rhombohedral La2ZnNiO6 [R-3, No. 148] / r²SCAN+U / B_0 175 GPa
In0.25Ga0.75As0.625Sb0.375/GaP0.0625Sb0.9375 heterojunction, strained to GaP0.0625Sb0.9375 (001) / HSE06 + SOC / conduction band discontinuity ΔE_c (positive if higher in the second layer) 0.525 eV / valence band discontinuity ΔE_v (positive if higher in the first layer) -0.118 eV / calculated bandgap of the first layer 0.208 eV / calculated bandgap of the second layer 0.616 eV